First-principles data

O vacancy with 2 N in place of 2 O beside it near the interface of Al2SiO5 on GaN(0001), depth 0.8 Å in a-Al2SiO5 from interface 1 with the Ga face (0001) of GaN by HISS (remark: one site in one model; involves a charge at which two N have bonded as N2 or its anion; the defect moves or rebonds away from this site; includes a wider rearrangement of the stack; an unsure charge correction; the same calculation in HSE06 missed its lab check) → E(+4/+3) − EV, with EV of GaN 1.23 eV
(0001)-oriented AlN with three-quarters of a monolayer of fluorine atoms, referenced to the topmost aluminum layer, surface Al atom (bonded to 3 N, and to O of the adsorbate; 1.7 Å below the adsorbate-free surface's top heavy atom) beside intact adsorbed MeOH, adsorbed at an areal density of 1.00/nm² by PBEsol ΔSCF on r2SCAN+rVV10 geometries (remark: its lab check passed, but had no case like this; the slab has an unscreened polarization field; the slab's own field lowers the top's lines by roughly 0.55 eV against the substrate's; a bond of the surface opens) → Al 2p3/2 binding energy shift relative to the substrate peak 0.32 eV
Mo(110) surface with a 1/2 ML (2×1) oxygen overlayer in threefold sites, C atom (bonded to 2 H and 2 C; one of 2 alike) of intact adsorbed tricarbonyl(1,3-cyclohexadiene)ruthenium, adsorbed at an areal density of 0.89/nm² by r2SCAN on r2SCAN+rVV10 geometries (remark: a bond of the surface opens; the hole is probably overscreened in this small cell; a charge-transfer final state, so the main line may lie higher) → QTAIM charge of C in the presence of the core hole, including the hole's charge -1.06 e, adsorbate Bader electron gain in the core-hole state (overstates charge transfer) 0.79
amorphous Ga-Zn oxide (Ga:Zn = 2:1), Ga atom (bonded to 4 O; 3.84 Å from the defect) at interstitial H (charge +1; as a hydroxyl; nearest metals Zn at 2.3 Å, Ga at 2.4 Å, Zn at 2.8 Å, Ga at 3.0 Å and Ga at 3.1 Å) by LAK on r2SCAN geometries (remark: such values missed their lab check; a learned potential made the glass) → gallium-71 quadrupolar coupling C_Q -9.1 MHz
product complex of the gas-phase protolysis NbCp(CO)4 + CH3OH → Nb(CH3O)(CO)4 + CpH, 2S+1 = 1 by r2SCAN-D4//ωB97X-D3(BJ) (remark: not checked against measurements) → H(298 K) − ΣH(free reactants, 298 K) 103.0 kJ/mol
amorphous InGaO_x (In/Ga = 3/1), O atom (bonded to 3 In and 1 Ga; 2.92 Å from the defect) at an O vacancy (charge +2; the missing O was bonded to 3 In and 1 Ga; nearest metals In at 2.1 Å, Ga at 2.4 Å, In at 2.5 Å, In at 2.7 Å and Ga at 3.3 Å) by r2SCAN meta-GGA (remark: not checked against measurements; a learned potential made the glass; without the cell's charged background, about 0.2 eV higher per unit of positive charge; with the core hole its sign may differ) → initial-state contribution to the O 1s binding energy shift from the average over O atoms in the defect-free film 0.25 eV, O 1s BE shift (initial state only, same atom, defective minus pristine) 0.20 eV
Si4O5N2-covered Si(001), N atom (bonded to 3 Si at 1.69 to 1.94 Å; 4.3 Å from the defect's centre; 1.8 Å into the amorphous Si4O5N2 from the interface) at a Si dangling bond (backed by three Si, a model of the Pb1 centre) with added O (charge -1; 0.2 Å into the Si from the interface) in a stack by PBEsol ΔSCF on HSE06 geometries (remark: atoms' shifts narrowly missed their lab check; one small model of the interface) → N 1s binding energy shift relative to the average inside the defect-free amorphous Si4O5N2 -1.99 eV, ΔE_init(N 1s) relative to the mean binding energy inside defect-free a-Si4O5N2 -1.51 eV, final-state shift ΔEFS(N 1s) vs. the mean line inside a-Si4O5N2 without the defect -0.48 eV
reaction Rh(acac)(cod)* → Rh(cod)* + acac* on Rh(211) precovered with 5.6 CH3 per nm², 1.78 nm² cell, acac: acetylacetonate, cod: 1,5-cyclooctadiene by harmonic transition-state theory on optB88-vdW//rev-vdW-DF2 (remark: the same calculation in rev-vdW-DF2 missed its lab check on clean surfaces' barriers; the barrier may be too high, as the path starts above the reactants' lowest state; DFT didn't follow the whole path; may be too fast, as any rise to the separated fragments isn't counted) → log₁₀ of the forward rate constant kf (s⁻¹) at 200 °C 11.1, log₁₀ of the forward rate constant kf (s⁻¹) at 300 °C 11.5, log₁₀ of the forward rate constant kf (s⁻¹) at 400 °C 11.9, log10 of the reactive sticking coefficient at 300 °C, neglecting site blocking by the layer 0.0
fluorine-passivated β-Ga2O3(010) with 11.6 fluorine atoms per nm², ligand transfer F* + BCl3 → Cl* + BFCl2, which hands Cl to a top Ga atom (originally bonded to 3 F and 2 O), cell area 1.37 nm² by HSE06-D3(BJ)//r2SCAN+rVV10 (remark: not checked against measurements; the surface is metastable, as it has a lower form) → energy of the most strongly bound state found relative to the separated reactants -1.87 eV
near-interface arsenic vacancy in the HfO2/Ga-terminated GaAs(001) stack, IF 1, upper cation-terminated (001) GaAs face against HfO2, depth 1.8 Å in GaAs, NN: 4 Ga by TASK (remark: one site in one model; a metastable level in HSE06; the same calculation in HSE06 missed its lab check) → E(+3/+2) − EV, with EV of GaAs 0.07 eV
gaseous Sb(NEtMe)2(OH), name: bis(ethylmethylamido)(hydroxo)antimony by r2SCAN-D4//ωB97X-D3(BJ) (remark: not checked against measurements; the ion is at best metastable) → EA_ad 0.08 eV, negative-ion vertical detachment energy 1.21 eV
AlSc in Pm-3m, suspended (110)-oriented film, 3.1 nm in thickness,, conduction along [1-10] at 300 K, 13 atomic planes thick by PBEsol on rescaled r2SCAN geometries (remark: not checked against measurements) → ballistic conductance per unit width for a Fermi level shift of -0.2 eV 14.8 G₀/nm, ballistic conductance per unit width for a Fermi level shift of -0.1 eV 14.7 G₀/nm, ballistic conductance per unit width for a Fermi level shift of +0.1 eV 14.5 G₀/nm, ballistic conductance per unit width for a Fermi level shift of +0.2 eV 15.6 G₀/nm
C_O-H complex near the a-Al2O3/a-InGaZnO4 interface, distance from interface 2 into the amorphous InGaZnO4: 0.1 Å by HSE06 hybrid DFT (remark: one site in one model; one charge is only metastable; the glass itself may hold the carrier; the passivant doesn't stay bonded at the defect; includes a wider rearrangement of the stack; an unsure charge correction; its depth differs with its charge; this method missed its lab check) → (+5/+4) charge transition level above the VBM of amorphous InGaZnO4 3.36 eV
substitutional Si on a Cu site at the metastable Al-terminated θ-CuAl2(001)/N-terminated WC-type TaN(0001) coincidence interface, interfacial solute density of one atom per 1.08 nm², 3:15 surface cells in coincidence at 15°, TaN side strained by 0.1% and -3.7% by RPBE (remark: the same calculation in r2SCAN missed its lab check; an idealized interface, with no sites tried inside the TaN; the clean interface may be only metastable; a lower structure may exist; the fracture surfaces are metastable; a lower, rearranged form isn't counted; may depend strongly on the coverage; the conductor would break within itself first) → ΔW_sep per solute atom (Rice-Wang), solute on the CuAl2 fracture surface, negative for embrittlement 0.54 eV
alpha-Ge, sulfur on a lattice site neighboring an oxygen interstitial defect (S_Ge–O_i), at the measured lattice, charge +1, Cs symmetry, atom: the defect's O, with 2 Ge as neighbours by r2SCAN meta-GGA (remark: the cell may be too small) → Einstein frequency along the stiffest axis (all other atoms fixed) 798 cm^-1, second-highest vibrational wavenumber from the single-atom partial Hessian (all other atoms frozen) 365 cm^-1, Einstein wavenumber along the softest principal axis (all other atoms fixed) 117 cm^-1
amorphous In-Ga oxide (In:Ga = 1:5), Ga atom (bonded to 4 O at 1.80 to 1.88 Å), defect-free, quenched sample 6 by HSE06 on r2SCAN geometries (remark: such values missed their lab check; a learned potential made the glass) → gallium-71 quadrupolar coupling C_Q -16.3 MHz
amorphous InGaZnO4 with 6.9 OH per nm², band of the antisymmetric Si-Cl stretch of Cl bonded to Si (3 modes per cell) at the reacting site before the step O-Si(SiCl3)Cl2* + H2O → O-Si(SiCl3)Cl(OH)* + HCl (earlier: Si2Cl6 binds at O-H and loses Cl as HCl; SiCl3 = trichlorosilyl), 1.2 nm² cell by r2SCAN+rVV10 (remark: such values missed their lab check in r2SCAN+rVV10; one small patch, and a learned potential made the glass) → harmonic vibrational frequency of the band's lowest mode 548 cm^-1, position of the band's highest-lying mode in the harmonic approximation 579 cm^-1, ν̃_harm (E ⊥ surface) 572 cm^-1, band position (harmonic, electric vector parallel to the surface) 567 cm^-1
bilayer of PtSSe (Se-Pt-S from the bottom) on H-MoTe2 in AbA BcA stacking, stacking listed bottom to top, anions in uppercase, layers strained to a common in-plane lattice constant by HSE06 on r2SCAN+rVV10 geometries (remark: not checked against measurements) → VBM at K relative to the vacuum level above -6.194 eV, wavefunction weight on layer 1 from the bottom at the valence band edge Ev 100 %, wavefunction weight on layer 2 from the bottom at the valence band edge Ev 0.00 %, K-valley conduction band edge Ec relative to the vacuum level on the upper side -4.774 eV, projected weight of the lowest-energy conduction band state on layer 1 from the bottom 100 %, projected weight of the lowest-energy conduction band state on layer 2 from the bottom 0.00 %
reaction 5 Ni(tmeda)Cl2(g) + 13/2 [Al(N(CH3)2)3]2(g) → Ni5Al3(s) + 10 Al(N(CH3)2)2Cl(g) + 5 tmeda(g) + 19 CH3NCH2(g) + 19/2 H2(g), tmeda: tetramethylethylenediamine by ωB97M(2) with measured sublimation enthalpies and rev-vdW-DF2's formation energy of the solid (remark: the same calculation in ωB97M-V missed its lab check) → enthalpy of reaction at 298 K 30.95 eV
3R-MoS2 in R3m, gadolinium-on-molybdenum substitution (Gd_Mo) by DD-RSH-CAM → distance between Gd and its nearest neighbor S in the -1 charge state 2.62 angstrom, Δr(Gd) from the lattice site, q = -1 0.01 angstrom, distance between Gd and its nearest neighbor S in the -2 charge state 2.62 angstrom, Δr(Gd) from the lattice site, q = -2 0.01 angstrom, distance between Gd and its nearest neighbor S in the -3 charge state 2.62 angstrom, Δr(Gd) from the lattice site, q = -3 0.02 angstrom
amorphous InZnO_x (In/Zn = 1/2), Zn atom (bonded to 4 O at 1.93 to 2.10 Å), quenched sample no. 6, free of defects by r2SCAN meta-GGA (remark: such values missed their lab check; a learned potential made the glass; the sign means little, as η is near 1) → C_Q(⁶⁷Zn) 16.7 MHz, asymmetry parameter η of the electric field gradient tensor 0.96
O vacancy near the polar 4H-SiC/SiO2 interfaces (model 3), 3.8 Å inside the amorphous SiO2 layer from interface 1, which it forms with the Si face ((0001)) of 4H-SiC, at a site with 2 bonds to Si by HSE06 hybrid DFT (remark: one site in one model; includes a wider rearrangement of the stack; its rebonding leaves an atom further out short of a bond; not converged with the cell's size; this method missed its lab check) → ε(+2/0) − E_VBM, 4H-SiC 1.20 eV, +2/0 transition level below the CBM of 4H-SiC 1.94 eV, (+2/0) charge transition level above the VBM of amorphous SiO2 3.83 eV, trap level (+2/0) below EC of a-SiO2 3.65 eV
HfZrO4 in Pc, N on O's site, on the O site with 1 Hf + 2 Zr neighbours at a mean 2.11 Å, net spin 0 μB at charge +3 and 1 μB at charge +2, in a metastable form at charge +2 by DD-r2SCAN (remark: it has rearranged away from the named sites; a lower electronic state was found; such values missed their lab check) → photon energy of vertical emission on electron capture at charge +3, if radiative 0.67 eV
NbC in Fm-3m, zinc diffusion by exchange with a vacancy, on the Nb sublattice, in a pair with one Nb vacancy by PBEsol on r2SCAN geometries (remark: not checked against measurements; the ideal crystal is unstable in this method; activation energies built on it missed their lab check) → barrier to long-range 3D migration 4.42 eV, energy of the highest solute–vacancy exchange transition state above the lowest-energy solute–vacancy pair 0.74 eV
reaction Si2H6* → 2 SiH3* on Ni/Si-terminated NiSi(111) precovered with 1.9 (EtCp) per nm², A = 1.54 nm² by optB88-vdW//rev-vdW-DF2 (remark: the same calculation in rev-vdW-DF2 missed its lab check on clean surfaces' barriers; the barrier may be far too high, as the top wasn't joined to the reactant; any barrier to entering the layer is left out; no saddle, as the path falls straight to the products) → highest energy on the proposed pathway, relative to the vapour-phase reactant 0.24 eV
atomic F adsorbed on Al-terminated Al3Ta(110) precovered with 2.9 C2H5 per nm², 1.4 nm² cell by rev-vdW-DF2 → net charge of the adsorbed species by Bader analysis -0.99 e, ΔΦ (after minus before adsorption) 0.05 eV, highest harmonic vibrational frequency of the adsorbate 356 cm^-1
hydroxylated m-HfO2(-111) with terminal and bridging OH coverages of 2.3 and 2.3 nm⁻², Br atom (bonded to Br; accepting an H bond from O) of intact adsorbed Br2, adsorbed at an areal density of 0.76/nm² by HSE06 ΔSCF on r2SCAN+rVV10 geometries (remark: its lab check passed, but had no case like this) → Br 3d5/2 core ionization energy (relative to the vacuum level of the surface with no adsorbate, calibrated using one experimental peak) 74.62 eV
bare GaAs(110), recoil ejection of Ga from the surface, kick along the outward normal to the Ga atom, which has 3 Ga-As bonds to the surface and lies 0.66 Å below the highest atom, 1.35 nm² cell at 0 K by PBEsol on r2SCAN geometries (remark: not checked against measurements) → energy to remove a neutral Ga atom to infinity without relaxation 5.97 eV
diamond cubic Si, aluminum on a lattice site neighboring a chromium interstitial defect (Al_Si–Cr_i), ground-state configuration in each charge state by DD-r2SCAN → Ω_rel at q = 0 12.2 Å3, dE_f/dε for biaxial strain in the (001) plane, tension positive, q = 0 -95 meV/%, minimum ∂E_form/∂ε over orientations, uniaxial tension along [110] with lateral relaxation, charge state 0 -52 meV/%, highest slope of formation energy vs. tensile strain among defect orientations, uniaxial stress along [110], charge 0 -38 meV/%
4H-SiC in P63mc, N on C's site next to O on C's site, 4H polytype, charge -1, C1 symmetry, atom: the defect's N, with 3 Si as neighbours by r2SCAN meta-GGA → on-site IFC along the stiffest principal axis (rest of the lattice fixed) 32.8 eV/Å², self-force constant along the middle principal axis with the rest of the lattice frozen 28.8 eV/Å², minimum principal value of the onsite force-constant tensor Φii (all other atoms clamped) 11.0 eV/Å²
Cl diffusion along the symmetrical [1-10] tilt boundary (Σ = 3, (112) boundary plane) in face-centred cubic Cu by r2SCAN meta-GGA (remark: this method missed its lab check) → Em of the Cl–vacancy complex on Cu sites, ∥ [11-1] 1.12 eV, diffusion barrier of the Cl interstitial or interstitialcy along [1-10] 0.41 eV, diffusion barrier of the Cl interstitial or interstitialcy along [11-1] 0.65 eV
short-circuited Ni(001)/PbZr0.5Ti0.5O3(001)/Ni(001) capacitor with a tetragonal P4mm film, 16 cation planes thick, ending in (Zr,Ti)O2 below and PbO above, ordered alloy, fcc Ni strained to fit the film, single domain, polarized away from the top interface by PBEsol with a finer k-mesh on r2SCAN+rVV10 geometries (remark: the same calculation in HSE06 missed its lab check; an interface reacted; carriers spilled into the film in r2SCAN+rVV10, so barriers and fields reflect a pinned band edge, not the interface) → conduction-band offset from the electrode Fermi level (P away from the interface) 0.98 eV, electron Schottky barrier height with polarization pointing toward the interface -0.15 eV, EF − EV at the interface that the polarisation points away from 1.43 eV, Φp (P pointing toward the interface) 2.56 eV